Calculated properties

Formula, Space group, Case, Functional, Lattice constant a [Å], Lattice constant b [Å], Lattice constant c [Å], Mean distance from the doped site to its 3 nearest neighbours [Å], Change in volume per atom [%]
WRuO4, Cmmm, "N substituting for O (next to 2 Ru and 1 W), under -2% of biaxial strain in the (010) plane ({110} on the underlying tetragonal axes), 25% N", DFT (PBE), 6.681, 6.974, 2.774, 1.923, 0.147